{"formula": "(11-20) Pd2Cu7 surface", "sg": "#162", "case": "4.5 Å film", "xc": "DFT (r2SCAN)", "computed energy gap [eV]": 0.0}
{"formula": "Ca3Ni4In4", "case": "(001)-oriented slab, about 8 Å thick (on the ordered crystal's own axes), with Ga for the outermost In", "xc": "DFT (LDA)", "computed energy gap [eV]": 0.0}
{"formula": "(0001) CoPt2Al4 surface", "sg": "#166", "case": "6.8 Å film", "xc": "r2SCAN+SOC", "computed energy gap [eV]": 0.0}
{"formula": "Ni2AlSiGe2", "sg": "#1", "xc": "DFT (LDA)", "computed energy gap [eV]": 0.0}
{"formula": "Bi3ScO6", "sg": "R-3", "xc": "hybrid DFT (HSE06)", "computed energy gap [eV]": 3.4}
{"formula": "(10-10) Zr6CuTe2 surface", "sg": "#189", "case": "19.7 Å film", "xc": "DFT-PBEsol", "computed energy gap [eV]": 0.0}
{"formula": "WAg", "sg": "#67", "xc": "HSEsol", "computed energy gap [eV]": 0.0}
{"formula": "Ag2TaPO6", "sg": "C2/m", "xc": "HLE16", "computed energy gap [eV]": 3.5}
{"formula": "(110) Sr3YZn4 surface", "sg": "#123", "case": "10.6 Å film", "xc": "hybrid DFT (HSE06)", "computed energy gap [eV]": 0.0}
{"formula": "Hf5CN4", "sg": "C2/m", "case": "(110) surface, 6.0 Å film", "xc": "hybrid DFT (HSE06)", "computed energy gap [eV]": 0.0}
{"formula": "Pb3Hg3SeTe4S", "sg": "#8", "xc": "DFT (r2SCAN)", "computed energy gap [eV]": 0.6}
{"formula": "(010) In2Ga2P3As surface", "sg": "#8", "case": "10.1 Å film", "xc": "DFT (r2SCAN)", "computed energy gap [eV]": 1.7}
{"formula": "LaRhSi", "sg": "#198", "lab value": "band gap 0 eV (cubic, a metal, no gap)", "xc": "DFT-PBEsol", "computed energy gap [eV]": 0.0}
{"formula": "(010) ScWN3 surface", "sg": "#11", "case": "6.9 Å film", "xc": "hybrid DFT (HSE06)", "computed energy gap [eV]": 2.4}
{"formula": "Sc5FeZn4", "sg": "#123", "xc": "DFT (r2SCAN)", "computed energy gap [eV]": 0.0}
{"formula": "Ta2Pt2SiGe", "sg": "Pmn21", "xc": "DFT-PBEsol", "computed energy gap [eV]": 0.0}